Crystal; System; Theory; Remark; Result
reaction Ti(CH3)2Cp2* → Ti(cyclo[CCHCHCHCH])(CH3)2(Cp)* + H* on Al-terminated Al3Ti(110) precovered with 2.7 CH3CH(CH2)CH3 per nm²; surface cell area 1.87 nm²; harmonic transition-state theory on optB88-vdW//rev-vdW-DF2; "the same calculation in rev-vdW-DF2 missed its lab check on clean surfaces' barriers; the barrier may be too high, as the path starts above the reactants' lowest state; may be too fast, as any rise to the separated fragments isn't counted"; decadic logarithm of the reactive sticking coefficient at 300 °C in the absence of blocking by the layer -10.1
dissociation of adsorbed AlFI2 into adsorbed AlFI and I on the Al/Rh-terminated RhAl(110) surface; -; harmonic transition-state theory on r2SCAN+rVV10//rev-vdW-DF2; the same calculation in rev-vdW-DF2 missed its lab check on barriers; log10 of the fraction of gas-phase collisions with the surface that lead to reaction at 300 °C 0.0
MoCl4* → MoCl3* + Cl* on Mo(110) precovered with 6.2 O/nm²; surface cell area 1.12 nm²; harmonic transition-state theory on rev-vdW-DF2; "this method missed its lab check on clean surfaces' barriers; the layer rearranges into a higher form than its reference, and a lower one may exist; may be too fast, as any rise to the separated fragments isn't counted"; decadic logarithm of the reactive sticking coefficient at 300 °C in the absence of blocking by the layer 0.0
reaction Ni(iPr-amd)2* → Ni(CH3CH(CH2)NC(CH3)NCH(CH3)CH3)(iPr-amd)* + H* on Al/Ni-terminated NiAl(110) precovered with 2.4 CH3 per nm²; 1.64 nm² cell, iPr-amd: N,N'-diisopropylacetamidinate; harmonic transition-state theory on RPBE//rev-vdW-DF2; "any barrier to entering the layer is left out; may be too fast, as any rise to the separated fragments isn't counted"; decadic logarithm of the reactive sticking coefficient at 300 °C in the absence of blocking by the layer -35.0
AlH2(acac)* → AlH2* + acac* on Ir(111); acac: acetylacetonate; harmonic transition-state theory on rev-vdW-DF2; "this method missed its lab check on barriers; the path may rise further; the barrier may be far too high, as the path may not begin at the reactant's lowest pose; only an estimate, as no saddle converged"; log10 of the fraction of gas-phase collisions with the surface that lead to reaction at 300 °C -4.3
the reaction Al(C2H5)3* → Al(C2H5)2* + C2H5* on Al-terminated θ-CuAl2(001) precovered with 21.9 Cu per nm²; 1.46 nm² cell; harmonic transition-state theory on optB88-vdW//rev-vdW-DF2; "the same calculation in rev-vdW-DF2 missed its lab check on clean surfaces' barriers; the layer has a lower arrangement that the search missed; the surface itself rearranges; counts from the reactant's rearranged layer; the layer is metastable; may be too fast, as any rise to the separated fragments isn't counted"; log10 of the fraction of gas-phase collisions with the surface that lead to reaction at 300 °C 0.0
reaction Rh(cod)(Cp)* → Rh(cyclo[CCHCHCHCH])(cod)* + H* on Rh(111) precovered with 5.1 O per nm²; 1.57 nm² cell, cod: 1,5-cyclooctadiene; harmonic transition-state theory on optB88-vdW//rev-vdW-DF2; "the same calculation in rev-vdW-DF2 missed its lab check on clean surfaces' barriers; the barrier may be too high, as the path starts above the reactants' lowest state; any barrier to entering the layer is left out; may be too fast, as any rise to the separated fragments isn't counted"; decadic logarithm of the reactive sticking coefficient at 300 °C in the absence of blocking by the layer 0.0
dissociation of adsorbed SiF3I into SiF3* and I* on Si-terminated TaSi2(10-12); -; harmonic transition-state theory on RPBE//rev-vdW-DF2; -; log10 of the fraction of gas-phase collisions with the surface that lead to reaction at 300 °C -10.2